| crystal | case | method | remark | result |
|---|---|---|---|---|
| β-Si3N4(0001) surface with 6.0 NH2 groups and 6.0 NH groups per nm² | etch step (*N)2(*NH)GeF + HCl(g) → (*N)2GeClF···*NH2 (HCl adding across the Ge-N back bond (to *NH); Ge in place of the reacting Si atom), 1.50 nm² cell | r2SCAN+rVV10 | - | zero-point correction to the transition-state energy (relative to the separated reactants) 0.00 eV; zero-point correction to the reaction energy (from the separated reactants to the product) 0.17 eV |
| BPSG with an atomic ratio B:P:Si = 3:2:14 (modeled as Si28B6P4O75) | reaction P=O + HF → P(F)-OH of one molecule with one P=O bond, at one 1.45 Å bond picked for a low transition state, with the attacked P bonded to 4 O, and the double bond's O to 1 P | r2SCAN+rVV10 | the glass is a bond-switching model; other bonds change too; the highest of 2 saddles; rough, as the saddle's unstable mode wasn't resolved; a higher saddle may lie on the way | zero-point correction to the transition-state energy (relative to the free gas and the empty glass) 0.11 eV |
| SiOCH, modeled as methylated amorphous SiO2 with 2.8 Si-CH3 and 1.4 OH per nm² | reaction O-H* + RuCp2 → O-Ru(C5H5)* + CpH (RuCp2 = bis(cyclopentadienyl)ruthenium), 1.45 nm² cell | r2SCAN+rVV10 | one patch of a glass that a learned potential made; the slab may have a lower form | zero-point correction to the transition-state energy (relative to the separated reactants) -0.11 eV |
| a-HfO2 | reaction Hf-O + NH3 → Hf-NH2 + H-O of one molecule with one Hf-O bond, at one 2.25 Å bond picked as typical, with the attacked Hf bonded to 6 O, and the leaving O to 3 Hf at angles of 106° and 140° to the bond | r2SCAN+rVV10 | a learned potential made the glass; other bonds change too; the attacked bond doesn't fully break | zero-point correction to the transition-state energy (relative to the free gas and the empty glass) 0.03 eV; zero-point correction to the reaction energy (from the free gas and the empty glass) 0.13 eV |
| amorphous carbon-doped silicon oxide (SiCOH) with a methyl/Si molar ratio of unity (represented by Si22C22O33H66) | reaction Si-O + HF → Si-F + H-O of one molecule with one Si-O bond, at one 1.63 Å bond picked as typical, with the attacked Si bonded to 3 O and 1 C, and the leaving O to 2 Si at an angle of 148° to the bond | r2SCAN+rVV10 | the glass is a bond-switching model; a higher saddle may lie on the way | zero-point correction to the transition-state energy (relative to the free gas and the empty glass) 0.03 eV |
| a-InGaZnO4 | reaction Zn-O + H2O → Zn-OH + H-O of one molecule with one Zn-O bond, at one 2.05 Å bond picked for a low transition state, with the attacked Zn bonded to 4 O, and the leaving O to 2 Ga and 2 Zn at angles of 99°, 113° and 126° to the bond | r2SCAN+rVV10 | a learned potential made the glass; other bonds change too; rough, as the saddle's unstable mode wasn't resolved | zero-point correction to the transition-state energy (relative to the free gas and the empty glass) 0.06 eV |
| H/O/TiN(111) with a full O layer on the next-layer N sites and an H:O ratio of 1:3, H sitting on O | reaction OH* + EtOH → OEt* + H2O (EtOH = ethanol), 0.93 nm² cell | r2SCAN+rVV10 | - | zero-point correction to the transition-state energy (relative to the separated reactants) -0.02 eV |
| Si40O40N18C10H14 model of amorphous SiOCN with 11 at.% hydrogen | reaction Si-C + NH3 → Si-NH2 + H-C of one molecule with one Si-C bond, at one 1.84 Å bond picked as typical, with the attacked Si bonded to 1 O and 3 C, and the leaving C to 2 H and 2 Si at angles of 105°, 109° and 114° to the bond | r2SCAN+rVV10 | the glass is a bond-switching model | zero-point correction to the transition-state energy (relative to the free gas and the empty glass) -0.02 eV; zero-point correction to the reaction energy (from the free gas and the empty glass) 0.13 eV |
| a-Zr2Al2O7 | reaction Al-O + H2O → Al-OH + H-O of one molecule with one Al-O bond, at one 1.81 Å bond picked as typical, with the attacked Al bonded to 5 O, and the leaving O to 1 Al and 2 Zr at angles of 112° and 133° to the bond | r2SCAN+rVV10 | a learned potential made the glass; other bonds change too; rough, as the saddle's unstable mode wasn't resolved; the attacked bond doesn't fully break; a higher saddle may lie on the way | zero-point correction to the transition-state energy (relative to the free gas and the empty glass) 0.07 eV |
| α-AlF3, (11-20) surface | ligand transfer F* + TiCl4 → Cl* + TiFCl3, which hands Cl to a top Al atom (originally bonded to 5 F), 1.39 nm² cell | r2SCAN+rVV10 | - | zero-point correction to the transition-state energy (relative to the separated reactants) 0.04 eV; zero-point correction to the reaction energy (from the separated reactants to the separated products) -0.01 eV |
| a-ZrO2 | reaction Zr-O + H2 → Zr-H + H-O of one molecule with one Zr-O bond, at one 2.07 Å bond picked for a low transition state, with the attacked Zr bonded to 6 O, and the leaving O to 3 Zr at angles of 126° and 129° to the bond | r2SCAN+rVV10 | a learned potential made the glass; other bonds change too; the attacked bond doesn't fully break; a higher saddle may lie on the way | zero-point correction to the transition-state energy (relative to the free gas and the empty glass) 0.12 eV |
| Cu2O(100) with a bridging OH density of 5.6 nm⁻², as a model of the native oxide on Cu | reaction C4H10O3P* + H2 → BuPO3H2 + H* at a full inhibitor layer of butylphosphonic acid (bound by BuPO3H2 + OH* → PC4H10O3* + H2O; 5.6 per nm²), 1.43 nm² cell | r2SCAN+rVV10 | - | zero-point correction to the transition-state energy (relative to the separated reactants) 0.05 eV |